Formula  System  Theory  Remark  Result
non-crystalline In-Zn oxide of metal composition In:Zn = 2:1  In atom (neighbours O at 2.10, 2.11, 2.21, 2.25 and 2.35 Å; nearest metal Zn at 3.09 Å; 2.03 Å from the defect) at an O vacancy with one H 3.6 Å away (charge 0; as H on metal; the missing O was bonded to 3 In; the metals nearest to the vacant site are In at 2.0 Å, In at 2.0 Å, In at 2.7 Å, In at 3.4 Å and In at 3.5 Å)  HSE06 on r²SCAN geometries  not checked against measurements; a learned potential made the glass; it may ionize in a larger cell; this method's Ga and In couplings were 30 to 70% too small in two measured radicals; the isotropic part lacks core polarization; this form is never the stable one in HSE06  A_iso(¹¹⁵In) 750 MHz; ¹¹⁵In hyperfine interaction along the principal axis of weakest coupling 719 MHz; ¹¹⁵In hyperfine coupling tensor principal component (intermediate in magnitude) 722 MHz; strongest principal hyperfine coupling to the indium-115 nucleus 809 MHz
low-density amorphous InGaZnO4 (4.75 g/cm³)  In atom (neighbours O at 2.07, 2.15, 2.22, 2.22, 2.24 and 2.25 Å; nearest metal Zn at 2.99 Å; 6.53 Å from the defect) at interstitial H (charge 0; as a hydroxyl; nearest metals Ga at 2.4 Å, Zn at 2.6 Å, In at 2.7 Å, Ga at 3.2 Å and Zn at 3.2 Å)  HSE06 on r²SCAN geometries  not checked against measurements; a learned potential made the glass; it may ionize in a larger cell; this method's Ga and In couplings were 30 to 70% too small in two measured radicals; the isotropic part lacks core polarization  A_iso(¹¹⁵In) 98.0 MHz; ¹¹⁵In hyperfine interaction along the principal axis of weakest coupling 97.0 MHz; ¹¹⁵In hyperfine coupling tensor principal component (intermediate in magnitude) 98.0 MHz; strongest principal hyperfine coupling to the indium-115 nucleus 100 MHz
non-crystalline In-Zn oxide of metal composition In:Zn = 1:2  In atom (neighbours O at 2.05, 2.11, 2.13, 2.22 and 2.24 Å; nearest metal Zn at 3.06 Å; 4.64 Å from the defect) at an O vacancy with one H 2.7 Å away (charge 0; as H on metal; the missing O was bonded to 1 In and 3 Zn; the metals nearest to the vacant site are Zn at 1.8 Å, Zn at 1.9 Å, Zn at 1.9 Å, In at 2.6 Å and In at 2.9 Å)  LAK on r²SCAN geometries  not checked against measurements; a learned potential made the glass; it may ionize in a larger cell; the isotropic part lacks core polarization; this form is never the stable one in HSE06  A_iso(¹¹⁵In) 86.0 MHz; ¹¹⁵In hyperfine interaction along the principal axis of weakest coupling 85.0 MHz; ¹¹⁵In hyperfine coupling tensor principal component (intermediate in magnitude) 86.0 MHz; strongest principal hyperfine coupling to the indium-115 nucleus 87.0 MHz
amorphous In-Ga-Zn oxide (In:Ga:Zn = 2:3:1)  In atom (neighbours O at 2.09, 2.14, 2.15, 2.17 and 2.17 Å; nearest metal Zn at 3.09 Å; 6.31 Å from the defect) at an O vacancy holding one H (charge 0; as H on metal; the missing O was bonded to 1 In and 2 Ga; nearest metals Ga at 1.8 Å, Ga at 2.0 Å, In at 2.5 Å, In at 2.6 Å and Ga at 3.5 Å)  r²SCAN  not checked against measurements; a learned potential made the glass; it may ionize in a larger cell; this method's Ga and In couplings were 30 to 70% too small in two measured radicals; the isotropic part lacks core polarization; this form is never the stable one in HSE06  A_iso(¹¹⁵In) 232 MHz; ¹¹⁵In hyperfine interaction along the principal axis of weakest coupling 231 MHz; ¹¹⁵In hyperfine coupling tensor principal component (intermediate in magnitude) 232 MHz; strongest principal hyperfine coupling to the indium-115 nucleus 234 MHz
amorphous In-Ga-Zn-O (In:Ga:Zn = 2:1:2)  In atom (neighbours O at 2.07, 2.10, 2.12 and 2.20 Å; nearest metal In at 3.13 Å; 2.05 Å from the defect) with the most spin in its sphere at an O vacancy with one H 3.6 Å away (charge 0; as H on metal; the missing O was bonded to 1 In, 1 Ga and 1 Zn; the metals nearest to the vacant site are In at 1.9 Å, In at 2.0 Å, In at 2.1 Å, In at 3.3 Å and In at 3.8 Å)  HSE06 on r²SCAN geometries  not checked against measurements; a learned potential made the glass; this method's Ga and In couplings were 30 to 70% too small in two measured radicals; the isotropic part lacks core polarization; this form is never the stable one in HSE06  A_iso(¹¹⁵In) 2023 MHz; ¹¹⁵In hyperfine interaction along the principal axis of weakest coupling 1967 MHz; ¹¹⁵In hyperfine coupling tensor principal component (intermediate in magnitude) 1970 MHz; strongest principal hyperfine coupling to the indium-115 nucleus 2133 MHz
amorphous In-Ga-Zn-O (In:Ga:Zn = 2:1:1)  In atom (neighbours O at 2.11, 2.12, 2.14, 2.16 and 2.36 Å; nearest metal Ga at 2.98 Å; 2.35 Å from the defect) at an O vacancy with one H 2.3 Å away (charge 0; as H on metal; the missing O was bonded to 4 In; the metals nearest to the vacant site are In at 1.9 Å, In at 2.3 Å, In at 2.6 Å, In at 2.8 Å and In at 3.5 Å)  HSE06 on r²SCAN geometries  not checked against measurements; a learned potential made the glass; this method's Ga and In couplings were 30 to 70% too small in two measured radicals; the isotropic part lacks core polarization; this form is never the stable one in HSE06  A_iso(¹¹⁵In) 226 MHz; ¹¹⁵In hyperfine interaction along the principal axis of weakest coupling 212 MHz; ¹¹⁵In hyperfine coupling tensor principal component (intermediate in magnitude) 214 MHz; strongest principal hyperfine coupling to the indium-115 nucleus 253 MHz
amorphous In-Ga-Zn-O (In:Ga:Zn = 1:4:1)  In atom (neighbours O at 2.12, 2.13, 2.18, 2.19, 2.25 and 2.43 Å; nearest metal Ga at 3.33 Å; 4.85 Å from the defect) at an O vacancy holding one H (charge 0; as H on metal; the missing O was bonded to 3 Ga and 1 Zn; nearest metals Ga at 1.7 Å, Ga at 1.9 Å, Ga at 2.5 Å, Zn at 2.7 Å and Ga at 3.6 Å)  LAK on r²SCAN geometries  not checked against measurements; a learned potential made the glass; it may ionize in a larger cell; the isotropic part lacks core polarization; this form is never the stable one in HSE06  A_iso(¹¹⁵In) 217 MHz; ¹¹⁵In hyperfine interaction along the principal axis of weakest coupling 213 MHz; ¹¹⁵In hyperfine coupling tensor principal component (intermediate in magnitude) 213 MHz; strongest principal hyperfine coupling to the indium-115 nucleus 226 MHz
amorphous In-Ga-Zn-O (In:Ga:Zn = 10:1:1)  metal with the most spin at an O vacancy (charge +1)  r²SCAN  not checked against measurements; a learned potential made the glass; this method's Ga and In couplings were 30 to 70% too small in two measured radicals; the isotropic part lacks core polarization; such forms are almost never the stable ones; most sites may ionize in a larger cell; some sites ionize in HSE06  mean ¹¹⁵In Fermi-contact coupling over 8 sites that are In 2977 MHz; lowest ¹¹⁵In Fermi contact hyperfine coupling over 8 sites where the metal in question is In 1465 MHz; A_iso(¹¹⁵In) (max. of 8 sites where that metal is In) 4510 MHz; 1σ scatter of the ¹¹⁵In Fermi contact term A_iso across 8 sites where that is In 1081 MHz; isotropic part of the ¹¹⁵In hyperfine tensor, mean for the 4 sites bonded to 4 O 2544 MHz
amorphous In-Ga-Zn-O (In:Ga:Zn = 1:3:6)  In atom (neighbours O at 2.05, 2.09, 2.10, 2.18 and 2.24 Å; nearest metal Zn at 2.98 Å; 3.6 Å from the defect) at an O vacancy holding one H (charge 0; as H on metal; the missing O was bonded to 3 In and 1 Zn; nearest metals Zn at 2.3 Å, In at 2.3 Å, In at 2.3 Å, In at 2.6 Å and In at 3.0 Å)  r²SCAN  not checked against measurements; a learned potential made the glass; it may ionize in a larger cell; this method's Ga and In couplings were 30 to 70% too small in two measured radicals; the isotropic part lacks core polarization; this form is never the stable one in HSE06  A_iso(¹¹⁵In) 126 MHz; ¹¹⁵In hyperfine interaction along the principal axis of weakest coupling 124 MHz; ¹¹⁵In hyperfine coupling tensor principal component (intermediate in magnitude) 124 MHz; strongest principal hyperfine coupling to the indium-115 nucleus 128 MHz
amorphous In-Ga-Zn oxide (In:Ga:Zn = 4:2:3)  In atom (neighbours O at 2.00, 2.05, 2.07 and 2.08 Å; nearest metal Ga at 3.17 Å; 2.9 Å from the defect) at an O vacancy holding one H (charge 0; as H on metal; the missing O was bonded to 2 In and 1 Zn; nearest metals Zn at 1.9 Å, In at 1.9 Å, In at 2.9 Å, In at 2.9 Å and Ga at 3.2 Å)  r²SCAN  not checked against measurements; a learned potential made the glass; this method's Ga and In couplings were 30 to 70% too small in two measured radicals; the isotropic part lacks core polarization; this form is never the stable one in HSE06  A_iso(¹¹⁵In) -29.3 MHz; ¹¹⁵In hyperfine interaction along the principal axis of weakest coupling -28.6 MHz; ¹¹⁵In hyperfine coupling tensor principal component (intermediate in magnitude) -28.8 MHz; strongest principal hyperfine coupling to the indium-115 nucleus -30.7 MHz
non-crystalline In-Ga oxide of metal composition In:Ga = 1:5  In atom (neighbours O at 2.09, 2.12, 2.12, 2.20, 2.22 and 2.62 Å; nearest metal Ga at 2.93 Å; 3.94 Å from the defect) at an O vacancy with one H 3.3 Å away (charge 0; as H on metal; the missing O was bonded to 3 Ga; the metals nearest to the vacant site are Ga at 1.4 Å, Ga at 1.8 Å, Ga at 2.2 Å, Ga at 3.2 Å and Ga at 3.6 Å)  HSE06 on r²SCAN geometries  not checked against measurements; a learned potential made the glass; this method's Ga and In couplings were 30 to 70% too small in two measured radicals; the isotropic part lacks core polarization; this form is never the stable one in HSE06  A_iso(¹¹⁵In) 32.5 MHz; ¹¹⁵In hyperfine interaction along the principal axis of weakest coupling 32.1 MHz; ¹¹⁵In hyperfine coupling tensor principal component (intermediate in magnitude) 32.2 MHz; strongest principal hyperfine coupling to the indium-115 nucleus 33.1 MHz
amorphous In-Ga-Zn-O (In:Ga:Zn = 5:1:6)  In atom (neighbours O at 2.06, 2.12, 2.18 and 2.27 Å; nearest metal Zn at 2.75 Å; 2.03 Å from the defect) with the most spin in its sphere at an O vacancy holding one H (charge 0; as H on metal; the missing O was bonded to 2 In and 2 Zn; nearest metals Zn at 1.9 Å, In at 2.0 Å, In at 2.0 Å, Zn at 2.3 Å and Zn at 3.1 Å)  LAK on r²SCAN geometries  not checked against measurements; a learned potential made the glass; it may ionize in a larger cell; the isotropic part lacks core polarization; this form is never the stable one in HSE06  A_iso(¹¹⁵In) 2450 MHz; ¹¹⁵In hyperfine interaction along the principal axis of weakest coupling 2372 MHz; ¹¹⁵In hyperfine coupling tensor principal component (intermediate in magnitude) 2378 MHz; strongest principal hyperfine coupling to the indium-115 nucleus 2599 MHz